First-principles data

Q: What does r²SCAN give for Ca2PtZn in Fm-3m?
A: The volume is 22.1 A^3/atom.

Task: estimate the HSE06 result for ordered Hf0.5Ti0.5Cl2 in Pmmn.
Answer: theoretical smallest direct gap 1.33 eV

Q: What does r²SCAN give for Ca1 Cu1 Li1 Si2 in I-4m2?
A: The volume is 17.0 A^3/atom.

Q: What does r²SCAN give for B6 Rh2 Ru4 Ta3 in P1?
A: The volume is 11.2 A^3/atom.

Task: estimate the r²SCAN+rVV10 result for Bi1 La1 O8 Ta2 in P1.
Answer: ΔE_f -3.01 eV per atom

Task: estimate the r²SCAN+rVV10, averaged at 300 K result for Mn1 P1 S3 in C2/m.
Answer: ⟨m_h*⟩ 2.22 m₀

Q: What does r²SCAN+rVV10 give for Ti2CH2 in P-3m1?
A: The flat-surface solar absorptance is 46 %, the plasmonic quality factor −ε_1/ε_2 at 633 nm is 0.16, the spectral reflectance at 633 nm is 53 % and the absolute reflectance anisotropy between polarizations at 633 nm is 0 points.

Task: estimate the PBEsol result for Bi1 O8 Sm1 V2 in I-4m2 (remark: 4f levels left out).
Answer: theoretical E_gap 2.99 eV

Q: What does HSE06 give for N8 Pb1 Sn5 in F-43m?
A: The theoretical E_gap is 1.00 eV.

Task: estimate the r²SCAN result for O4 Sn2 Ti1 in P42/mbc.
Answer: theoretical E_P at the smallest direct gap 0.25 eV

Task: estimate the r²SCAN, averaged at 300 K result for O2 Te1 in P-421m.
Answer: ⟨m_h*⟩ 1.68 m₀

Q: What does r²SCAN+D4 give for Cd1 Ge1 P2 S6 in P3?
A: The ΔE_f is -0.35 eV per atom.